Simulation summary

Task: estimate the r2SCAN result for hexagonal gadolinium carbide (GdC₆) (P6/mmm, #191).
Answer: shear modulus G 124 GPa and Young modulus 307 GPa

Task: estimate the HSE06 result for rhombohedral magnesium manganese fluoride (MgMnF₆) (R3̄, #148).
Answer: calculated minimum direct band gap 5.21 eV

Q: What does r²SCAN+U give for Co2SiO4 (Imma)?
A: The formation energy from the elements is -2.05 eV per atom.
As measured, Co2SiO4 (olivine, Pnma) has a formation enthalpy of -1412 kJ/mol (298.15 K).

Task: estimate the r²SCAN+U+rVV10 result for monoclinic potassium cobalt palladium chloride (K₂CoPdCl₆) (P2₁/c, #14).
Answer: crystallographic density D_x 3.29 g/cm³ and energy relative to competing phases 25 meV per atom

Task: estimate the r2SCAN result for Cu5Au2O8 (Immm).
Answer: crystallographic density D_x 6.99 g/cm³, energy relative to competing phases 58 meV per atom, E_coh per atom 3.78 eV per atom and DOS(E_F) 0.10 per eV per atom

Q: What does r²SCAN+U give for cubic Mn₃Be₃S₂O₁₂ (Ia3̄d, #230)?
A: The crystallographic density D_x is 4.34 g/cm³ and the energy relative to competing phases is 357 meV per atom.

Q: What does HSE06 give for rhombohedral lithium samarium sulfide (LiSmS₂) (R3̄m, #166) (remark: 4f levels left out)?
A: The calculated energy gap is 2.47 eV.

Q: What does r²SCAN+U+rVV10 give for FeNBr2 (C2)?
A: The crystallographic density D_x is 3.92 g/cm³ and the energy relative to competing phases is 42 meV per atom.

Task: estimate the r²SCAN+rVV10 result for rhombohedral thallium fluoride (TlF) (R3̄, #148).
Answer: calculated minimum direct band gap 3.37 eV

Task: estimate the HSEsol result for Li3BaMg2Sb3 (P-4m2).
Answer: atomic volume 24.6 Å^3/atom

Q: What does rev-vdW-DF2 give for rhombohedral lithium copper telluride (LiCuTe) (R3̄m, #166)?
A: The total magnetic moment per atom is 0.00 μB per atom.

Task: estimate the r2SCAN result for orthorhombic copper nickel oxide (CuNi₃O₄) (Cmmm, #65).
Answer: calculated minimum direct band gap 0.58 eV

Q: What does HSE06 give for rhombohedral hafnium tantalum nitride (HfTaN₃) (R3c, #161)?
A: The calculated energy gap is 2.78 eV.

Task: estimate the r²SCAN+rVV10 result for monoclinic aluminum selenide (Al₂Se₃) (Cc, #9).
Answer: total magnetic moment per atom 0.00 μB per atom

Q: What does HSE06 give for trigonal bismuth mercury telluride (Bi₂Hg₃Te₆) (P31m, #157)?
A: The calculated minimum direct band gap is 1.38 eV.

Task: estimate the r²SCANh result for orthorhombic AlZnAsTe (Pmn2₁, #31).
Answer: calculated energy gap 2.23 eV

Task: estimate the PBE result for NaCoCrF6 (Pc).
Answer: calculated minimum direct band gap 0.62 eV

Q: What does r2SCAN give for La2PtH3O2 (C2/m)?
A: The formation energy from the elements is -1.95 eV per atom.

Task: estimate the r2SCAN result for KU2O6 (P4/nmm).
Answer: crystallographic density D_x 6.71 g/cm³, energy relative to competing phases 29 meV per atom and E_coh per atom 6.43 eV per atom

Q: What does r2SCAN give for triclinic copper molybdenum chloride (CuMo₂Cl₇) (P1̄, #2)?
A: The atomic volume is 23.2 Å^3/atom.

Q: What does r2SCAN give for rhombohedral PbAl₂As₂Se (R3m, #160)?
A: The formation energy from the elements is -0.56 eV per atom.

Task: estimate the PBE result for rhombohedral Li₇Sn intermetallic (R3̄m, #166).
Answer: formation energy from the elements -0.22 eV per atom

Q: What does r²SCAN+rVV10 give for monoclinic lithium vanadium oxide (LiVO₃) (C2/c, #15)?
A: The crystallographic density D_x is 3.52 g/cm³ and the E_coh per atom is 5.51 eV per atom.
In the lab, it shows a density of 3.0005 g/cm³ (monoclinic).

Task: estimate the HSE06 result for As2Te11Cl4 (C2).
Answer: calculated minimum direct band gap 1.17 eV